First-principles data

Compound, System, Method, Remark, Energy of the initial state relative to the neutral dangling bond alone and H2S in the gas [eV]
Si dangling bond back-bonded to three Si atoms near the HfSiO4/Si(001) interface, "0.6 Å into the Si from interface 1, the upper (001) face of Si against HfSiO4, total charge 0, reaction: Si• + H2S → Si-SH + H", DFT-HSE06, "one path at one site in one model; the released atom ends up bonded, not free; an end point may not be fully relaxed; the path dips below its start; not checked against measurements", 0.65